Q: What does DFT (r2SCAN) give for the BeAs2O6 (20-1) surface in C2?
A: The surface energy is 0.64 J/m².